Computed values

r2SCAN+rVV10 run on CdNiCs2H6 in Fm-3m finished: density = 4.44 g/cm³, energy above competing phases = 72 meV/atom, cohesive energy = 2.36 eV/atom
DD-RSH-CAM run on AlLiO2 in P41212 finished: calculated excess of the least direct gap over the band gap by DD-RSH-CAM = 0.00 eV
r2SCAN+rVV10 run on NiAs-type BiNi finished: calculated band gap = 0.00 eV [experiment: band gap 0 eV (B8_1, a metal, no gap)]
DFT (r2SCAN) run on FeLi3N2 in Ibam finished: density = 3.16 g/cm³, energy above competing phases = -75 meV/atom, cohesive energy = 3.73 eV/atom
DFT-PBE run on PtBa2 in Pnnm finished: energy of formation = -0.66 eV per atom
DFT (r2SCAN) run on BaAlBO4 in R3c finished: electronic permittivity by r2SCAN = 2.86
DFT (r2SCAN) run on RbYSe2 in R-3m finished: calculated band gap = 2.36 eV
G0W0 from r2SCAN run on AlLi3P2 in Ibam finished: calculated excess of the least direct gap over the band gap by G0W0, before the exciton = 0.26 eV
DFT (r2SCAN) run on CsCl-type GdAg in Pm-3m finished: largest atomic moment = 7.26 μB, magnetisation = 0.00 T, size of the spin polarisation at Fermi level = 0.0 %, lead of parallel spins over the best other order = -50 meV per magnetic atom
DFT (r2SCAN) run on AlMn6ScGe5 in P-6m2 finished: volume = 14.3 Å³ per atom
DFT (r2SCAN) run on Fe2BaSe4 in I422 finished: energy of formation = -1.03 eV per atom
DFT (r2SCAN) run on TiBeLi2O4 in Pc finished: capacity for Li of the first step of oxidation = 398 mAh/g, capacity for Li of the first step of reduction = 80 mAh/g
hybrid DFT (HSE06) run on FeCaO2 in I41/amd finished: largest atomic moment = 3.36 μB, magnetisation = 0.00 T, lead of parallel spins over the best other order = -37 meV per magnetic atom
r2SCAN+U run on RhSc3FeAg3O9 in P3m1 finished: magnetisation with spins free to turn = 0.00 T, net moment per magnetic atom with spins free to turn = 0.00 μB
DFT (r2SCAN) run on K2GeTeS2 in C2/m finished: electronic permittivity by r2SCAN = 4.20
r2SCAN+rVV10 run on InSc2Cl2F5 in Amm2 finished: density = 2.99 g/cm³, cohesive energy = 5.18 eV/atom